Computed values

Within r²SCAN with HSE06 band edges, substitutional P on the As site (P$_{\mathrm{As}}$) in monoclinic SrGa$_2$As$_2$ (space group P2/m) (2n site at (0.24, 0.5, 0.02), growth conditions most favorable to the defect) is found to have a formation energy with Fermi level at valence band top (charge 0) of 0.01 eV.
The (10-1) surface of CuCo3(PO4)4 (space group Pm) (ending in 2 O over O and Co, from the bulk band edges) was studied in r²SCAN, where its ionization energy equals 8.4 eV.
The (001) surface of Tm2OS2 (space group P21/c) (ending in S over S and O) was studied in r²SCAN (remark: 4f levels left out), where its tensile surface stress averaged over directions equals 0.5 N/m.
Within r²SCAN with HSE06 band edges, Co on Mg's site in SrLaMgTaO6 (space group Pc) (remark: further charges may be stable) is found to have a unpaired electrons (charge +3) of 2, a unpaired electrons (charge +2) of 1, a unpaired electrons (charge +1) of 0.00, a unpaired electrons (charge 0) of 3 and a unpaired electrons (charge -1) of 2.